At the PET-OMAD-S (machine-learned potential) level, Cd6PbS3Se4 (R3m, #160) shows a bulk modulus of 69 GPa. According to DFT (r2SCAN), ordered Ca2PBr0.5I0.5 (R-3m, #166) has a bulk modulus of 37 GPa. According to DFT (r2SCAN), W2Ta (Fd-3m, #227) has a bulk modulus of 272 GPa. According to PET-OMat-S (machine-learned potential), Al2CoNi2FeMn2 (P-4m2, #115) (lattice fixed to that of Mn2FeIr2CoAl2) has a bulk modulus of 111 GPa. According to MEAM (force field), NiFe5Mn2 (P4mm, #99) has a bulk modulus of 161 GPa. At the PET-OMat-S (machine-learned potential) level, ordered Mg0.2Hg0.8Se0.2Te0.8 (Imm2, #44) shows a bulk modulus of 34 GPa. At the DFT (PBEsol) level, FeCoIn (I4mm) shows a bulk modulus of 144 GPa. According to EAM (force field), Ti2PdCu (Pm, #6) has a bulk modulus of 121 GPa. At the DFT (r2SCAN) level, B1 CdO shows a bulk modulus of 150 GPa. In experiments on it, the bulk modulus is 148 GPa (monteponite, 298 K, isothermal, K' fixed at 4). According to HISS, YCa2Se3 (P-3m1, #164) (lattice fixed to that of Ca2YS3) has a bulk modulus of 102 GPa. According to PET-OMat-S (machine-learned potential), AlRu5Nb4 (P4/mmm, #123) has a bulk modulus of 219 GPa. At the DFT (r2SCAN) level, IrPb (Cmcm) shows a bulk modulus of 144 GPa. According to PET-OMat-S (machine-learned potential), ZnIn2 (Fm-3m) has a bulk modulus of 37 GPa. At the MACE-MPA-0 (machine-learned potential) level, Sc2Mn2Ga2C (C2/m) shows a bulk modulus of 96 GPa. According to MACE-MPA-0 (machine-learned potential), ordered Sr0.5Ca0.5PbS2 (Imma, #74) has a bulk modulus of 51 GPa. At the HSE12 level, TiAg2Al (P4/mmm) shows a bulk modulus of 103 GPa.